Calculated properties

DFT-HSE06 predicts that the aluminum-tin pair (Al_C–Sn_C) in cubic diamond (C) (charge 0, spin 1/2, about Cs symmetry, nucleus: C with 4 C at 1.50 to 1.62 Å and 1 Al at 2.11 Å, 2.98 Å from the atom with the most spin, mean of 2 alike) has a principal ¹³C hyperfine coupling constant of smallest magnitude of -12.5 MHz, an intermediate-magnitude principal value of the ¹³C hyperfine tensor of -15.5 MHz, a principal ¹³C hyperfine coupling constant of largest magnitude of -16.5 MHz and a core polarisation term of the ¹³C isotropic HFCC of 1.09 MHz.